HSE06 on r2SCAN geometries gives an In atom (bonded to 6 O; to 5 O without the defect; 3.80 Å from the defect) at interstitial H (charge -1; as H on metal; nearest metals In at 1.7 Å, In at 2.1 Å, Zn at 2.5 Å, In at 3.2 Å and In at 3.4 Å) in a-InGaZnO (In:Ga:Zn = 2:1:1) (remark: such values missed their lab check, which had only other elements; a learned potential made the glass; usually not the lowest form at this charge; includes a lasting rearrangement of the glass; the sign means little, as η is near 1) a C_Q (e²qQ/h) of ¹¹⁵In of 199 MHz.
optB88-vdW//rev-vdW-DF2 predicts that the reaction MoCp(NO)* → Mo(Cp)* + NO* on Mo(321) (remark: this method puts whole depositions too far uphill) has a surface reaction energy ΔE, each adsorbate in its own cell of 0.15 eV.
r2SCAN gives a Ga atom (bonded to 4 O; 3.22 Å from the defect) at an O vacancy (charge +2; the missing O was bonded to 2 In and 1 Ga; nearest metals In at 2.6 Å, In at 2.6 Å, Zn at 2.8 Å, In at 2.9 Å and Ga at 3.1 Å) in amorphous InGaZnO4 (cooled at 270 K/ps) (remark: such values missed their lab check; a learned potential made the glass; the sign means little, as η is near 1) a ⁷¹Ga QCC (C_Q) of -23.6 MHz and an EFG asymmetry parameter η of 0.99.
PBEsol on r2SCAN+rVV10 geometries predicts that anatase-phase TiO₂ in which 1 Al and 1 Ta replace Ti atoms in a cell of 16 formula units (stress-free Pmm2 phase, lowest-energy configuration sampled, parent anatase axes ordered a ≤ b) (remark: not checked against measurements) has an average Born effective charge of Ta along the a axis of 5.90 e, an average Born effective charge of Ta along the b axis of 7.42 e, an average Born effective charge of Ta along the c axis of 6.97 e, an average Born effective charge of O along the a axis of -3.14 e, an average Born effective charge of O along the b axis of -3.15 e and an average Born effective charge of O along the c axis of -2.76 e.
PBE0-D3(BJ)/SMD//B3LYP-D4 gives the attack of aqueous F⁻ that breaks the Si–Si bond of the SiGe cluster model SiH(GeH₃)₂-SiH₃ (3 additional explicit H₂O, etchant at 1 mol L⁻¹, associative reaction path) (remark: this method missed its lab check) a relative Gibbs energy of the pre-reactive complex (25 °C, separated reactants as zero) of 36.5 kJ mol⁻¹, a relative Gibbs energy of intermediate 1 (adduct, 25 °C, separated reactants = 0) of 56.2 kJ mol⁻¹, a relative Gibbs energy ΔG of INT2 (bond cleaved, incoming group bound to the central atom, 25 °C, separated reactants as zero) of 115.3 kJ mol⁻¹, a Gibbs free energy of TS3 (Si–O bond formation with H transfer) relative to the separated reactants at 25 °C of 122.5 kJ mol⁻¹ and a Gibbs free energy of the product complex relative to the separated reactants at 25 °C of 4.7 kJ mol⁻¹.
ωB97M-V//ωB97X-D3(BJ) gives the gas-phase ion-pair dissociation e⁻ + WI₆ → WI₅⁺ + I⁻ + e⁻ (remark: not checked against measurements; a ground state's spin is unsure; the neutral has a lower form) a thermochemical threshold E_th(0 K) of 5.48 eV.
r2SCAN+rVV10//rev-vdW-DF2 predicts that atomic Br adlayer on Al-terminated Al₃Ti(110) (slab cell with a surface area of 1.4 nm²) (remark: not checked against measurements; lies above a mixture of thinner and denser layers in rev-vdW-DF2) has an average formation energy per adsorbate at a coverage of 5.7 nm⁻², relative to gas-phase Br₂ of -2.04 eV.
ωB97M-V/SMD//B3LYP-D4 predicts that the second transition state in the aqueous oxidation of the Si-Ge bond of Si(GeH3)3-GeH3 (a cluster model of SiGe) by HO2⁻ (3 further explicit waters, etchant at 1 mol/L, multistep oxidation; at this point: Ge-O forms, Si-Ge breaks and O-O breaks) has a Wiberg bond order between the central Si and the leaving Ge of 0.68, a q_IAO(central Si) of 0.41 e and an IAO partial charge of the leaving germanium atom of 0.21 e.
r2SCAN-D4/SMD//B3LYP-D4 with 12 explicit outer waters gives C₅H₇O₂⁻ binding to [Bi(H₂O)₈]³⁺ in water to give [Bi(C₅H₇O₂)(H₂O)₆]²⁺ with release of 2 H₂O (ligand, in any protonation state: acetylacetonate) (remark: the same calculation in ωB97M-V/SMD missed its lab check; the method's mean absolute error on like measurements is 1.9 log units) a binding constant expressed as log10 K at 25 °C of 9.7.
LDA on r2SCAN+rVV10 geometries predicts that free-standing wz-ZnO(0001) (bulk space group P6_3mc, thickness of 3 cation layers) (2 by 2 cell, the positive face taking up 2 F⁻ and the negative face the same number of H⁺ for every 36 Å²) (remark: not checked against measurements) has a surface formation energy (mean of both faces, relative to the crystal and free HF at 0 K) of 0.36 J m⁻² and a 0 K formation energy E_form relative to wurtzite bulk (P63mc) and HF(g) of 136.2 meV per cation.
PBE0-D3(BJ)//ωB97X-D3(BJ) predicts that the gas-phase dissociative ionization e⁻ + butyrolactone → C4H5O2⁺ (SMILES O=C1[CH]CCO1) (rearranged) + H + 2 e⁻ (parent molecule: γ-butyrolactone) has a thermochemical threshold E_th(0 K) of 12.32 eV.
harmonic transition-state theory on RPBE//rev-vdW-DF2 gives the reaction cyclo[CH(SiI2)CHCHCHCH]* → (Cp)* + SiI2* on Si-terminated tetragonal MoSi2(112) (remark: the surface itself rearranges) a 200 °C forward rate constant, log10(k/s⁻¹) of 3.8, a 300 °C forward rate constant, log10(k/s⁻¹) of 5.6 and a 400 °C forward rate constant, log10(k/s⁻¹) of 6.9.
DD-r2SCAN predicts that Ir on Hf's site in monoclinic HfO2 in P21/c (net spin 0 μB at charge -1 and 1 μB at charge -2) (remark: a lower electronic state was found; one charge is never the lowest (negative U); one vibration describes it poorly; the host also self-traps holes; such values missed their lab check) has a 0 K emission peak width (FWHM) for capture of a VBM hole by the -2 charge state of 0.41 eV.
r2SCAN predicts that Ca₄Pd₄Si₃ in C2/c (r2SCAN-optimized geometry with lattice parameters b < c < a) has a ρλ (constant λ, from direction-averaged σ) of 29.2 ×10⁻¹⁶ Ω m².
transition-state theory on r2SCAN+rVV10 gives the reaction N-H* + Hf(NMe2)4 → N-Hf(NMe2)3* + HNMe2 (Hf(NMe2)4 = tetrakis(dimethylamido)hafnium) on amorphous Si3N4 with 4.3 F and 4.3 NH per nm² (1.16 nm² cell, gas at 10 Pa) (remark: this method missed its lab check on sticking probabilities; crowded by its periodic images; its edge-sharing tetrahedra may be unusually reactive; one patch of a glass that a learned potential made; the slab has a lower form; with estimated vibrations) a log10 of the site-normalised net rate (s⁻¹) at 150 °C, parallel reactions not considered of 3.5, a log10 of the site-normalised net rate (s⁻¹) at 250 °C, parallel reactions not considered of 1.7, a log10 of the site-normalised net rate (s⁻¹) at 350 °C, parallel reactions not considered of 0.5 and a log10 of the site-normalised net rate (s⁻¹) at 450 °C, parallel reactions not considered of -0.4.
r2SCAN gives migration of the Cl interstitial in OsAl in Pm3̄m (Cl surrounded by 3 Al and 2 Os at the rate-determining saddle point for three-dimensional diffusion) a minimum Cl-Al distance of 2.08 Å, a minimum Cl-Os distance of 2.17 Å, a shortest distance from Cl to any Os site of the undistorted host lattice of 1.59 Å and a Cl hop length of 1.28 Å.
B2GP-PLYP-D3(BJ)//ωB97X-D3(BJ) predicts that gaseous MgMe(OH) (name: hydroxo(methyl)magnesium) (remark: not checked against measurements) has an ionisation energy (vertical) of 9.70 eV, an adiabatic IE of 8.92 eV, an AEA of 0.13 eV and an anion vertical electron detachment energy (VEDE) of 0.57 eV.
PBEsol ΔSCF on r2SCAN+rVV10 geometries gives a surface Al atom (bonded to 6 Ru and 3 Al, and to O of the adsorbate; 0.1 Å above the adsorbate-free surface's top heavy atom) beside intact adsorbed HCHO on clean RuAl(110) surface (surface concentration Γ = 1.00 nm⁻²) (remark: its lab check passed, but had no case like this) a XPS chemical shift of Al 2p3/2 from the substrate component of 0.62 eV.
transition-state theory on ωB97M-V//r2SCAN+rVV10 gives butylamine adsorbed on a-SiO₂ with an OH site density of 4.1 sites/nm² (10 Pa gas pressure, 1.45 nm² cell) (remark: not checked against measurements; one patch of a glass that a learned potential made; the slab has a lower form) a common logarithm of the fraction of sites occupied by the intact molecule at equilibrium at 250 °C, disregarding reactions of -2.6.
r2SCAN+rVV10 predicts that a free-standing Hf₀.₅Zr₀.₅O₂ slab (parent phase: monoclinic P21/c, orientation: (100), cation layers: 6) (Hf/Zr alternating plane by plane, after adsorption of 1 NH₃ per side per 27 Å² cell) (remark: not checked against measurements) has a mean metal–ligand bond length of surface NH₃ species attached to 1 metal centre of 2.32 Å, an average net charge from Bader analysis of surface NH₃ coordinated to 1 metal center of 0.08 e, an average bond length d_avg of surface O coordinated to 2 metal atoms of 1.99 Å, a mean Bader charge of 2-coordinate oxygen at the surface of -1.25 e, an average bond length d_avg of surface O coordinated to 4 metal atoms of 2.23 Å and a mean Bader charge of 4-coordinate oxygen at the surface of -1.38 e.
r2SCAN on r2SCAN+rVV10 geometries gives an F atom (bonded to C) of intact adsorbed CF on clean (111) surface of iridium (surface concentration Γ = 0.98 nm⁻²) a Bader atomic charge q(F) in the electronic ground state of -0.65 e, a F Bader charge (core-hole state, incl. hole charge) of 0.01 e and an increase in the adsorbate's Bader electron population with the core hole (an overestimate of the charge transfer) of 0.77.
r2SCAN+rVV10 predicts that the WCl₆ adsorption complex on fully NH-terminated TiN(111), the NH sitting in the following N layer positions (undissociated, 1.08 molecules/nm²) (remark: not checked against measurements; an idealized termination) has an adsorption energy (negative if bound) of -2.17 eV.
PBEsol gives Y-doped monoclinic Hf₀.₅Zr₀.₅O₂ (P21/c) with Y on 6.25% of cation sites and charge-compensating vacancies on 1.56% of O sites (unstressed, disorder represented by a single Hf₁₅Zr₁₅Y₂O₆₃ quasirandom cell) a one third of the trace of the static dielectric tensor at fixed strain of 19.0, a lowest principal clamped static permittivity ε^S of 16.1, an intermediate principal low-frequency dielectric constant at constant strain, ionic plus electronic of 19.6 and an ε_max^S (static, largest principal value) of 21.3.
scalar-relativistic MP2 gives an isolated pair of neutral Xe and Re atoms (lowest electronic state found, relative to the separate atoms) (remark: not checked against measurements; lacks spin-orbit coupling, which matters here) an interaction energy ΔE_int at 1.2 Å of 144.2 eV, an interaction energy ΔE_int at 1.3 Å of 97.04 eV, an interaction energy ΔE_int at 1.4 Å of 65.34 eV, an interaction energy ΔE_int at 1.5 Å of 44.20 eV, an interaction energy ΔE_int at 1.6 Å of 29.96 eV and an interaction energy ΔE_int at 1.8 Å of 14.15 eV.